1. (1 1 0) tetragonal RhPd₄Ni₄ surface (space group I4/mmm), thickness t = 22.4 Å: r²SCAN surface energy 1.74 J/m²
2. LiAg3Hg2Si2Se8 (space group P1): GGA-PBEsol energy of mixing from Li2HgSiSe4 and Ag2HgSiSe4 in the Pmn21 structure -0.612 meV/atom
3. orthorhombic CoNi₃Cu₂Al₆ (space group Amm2), neutral Ni vacancy (site 1 of 3), 24-atom supercell: GGA-PBEsol density of states within about 0.4 eV of the Fermi level 0.396 states/eV per atom
4. (101̄0) trigonal ScHf₂N₃ surface (space group P3̄m1), thickness t = 11.0 Å: mBEEF work function 4.24 eV
5. orthorhombic Sc₄PdGa₃ (space group Pmm2), Ta at the Sc position (next to 7 Ga), 1 out of 16: r²SCAN density of states within about 0.4 eV of the Fermi level 0.700 states/eV per atom
6. Li2B2SeS3 (space group C2): HSE06 computed band gap 3.17 eV
7. orthorhombic SrSn₄ (space group Cmcm): PET-MAD-S 1.6 (machine-learned potential) formation energy -0.31 eV per atom
8. orthorhombic Y₂ScN₃ (space group Cmc2₁): HSE06 (remark: doubtful: it includes the strain energy of another functional's geometry) formation energy -1.79 eV per atom